At the DFT (r2SCAN) level, a cubic ZnFe2W(210) slab (Fm-3m, cubic) shows a work function of 4.27 eV.